{"compound": "Rh(211) substrate under thermal ALD cycles of Rh(MeCp)(chd) followed by O2", "system": "doses: 10 Pa for 2 s then 100 Pa for 10 s, with 5 s purges, chd: 1,3-cyclohexadiene", "method": "a mean-field microkinetic model on optB88-vdW//rev-vdW-DF2 (worse than guessing on published processes)", "remark": "this model missed its lab check; every site acts as a step edge in the model; the precursor already loosens a ligand as it lands; the model has no sink for the precursor's carbon, so any that stays limits growth; crowding rests on a rough rule; saturation is unsure, as dense layers rebuild the surface; unlimited, CVD-like growth from an endless supply of gas, with solid C favoured; not yet steady", "net growth per cycle of rhodium at a deposition temperature of 100 °C [atoms/nm²]": 290}